Simulation summary

HSE06 on r2SCAN+rVV10 geometries predicts that wurtzite AlN with Li on 4.17% of the cation sites and Hf on 8.33% of the cation sites (stress-free, one quasi-random Al42Hf4Li2N48 cell) (remark: this method missed its lab check) has a computed Eg (counting any defect levels) of 4.30 eV.